Simulation summary

Compound & Space group & Case & Theory & Remark & Result \\
\hline
ZrGeSi4N8 & C2/m, no. 12 & - & PBEsol & - & bulk modulus B 251 GPa \\
TiSi4C5 & R3m & P substituting for C (site 2 of 5), 1 in 20 & LDA & doubtful: it includes the strain energy of another functional's geometry & energy of substitution 1.30 eV \\
ordered Mg0.5Cd0.5B2H8 & Cmm2, no. 35 & - & mBJ & - & electron band mass 0.81 m_e \\
SnPb3S4 & Pm-3m, no. 221 & - & SevenNet-l3i5 (machine-learned potential) & - & mean atomic volume 26.6 Å³ per atom \\